Calculated properties

When an NbOI2-type monolayer of TaOClI (Cl and I on alternate bridges, with the metals paired across Cl) (relaxed from a polar start) is calculated with DFT (LDA) (remark: the same calculation in r2SCAN+rVV10 missed its lab check; it has no polar well), the polar displacement of the metal atoms along the metal–oxygen chains is 0.000 Å.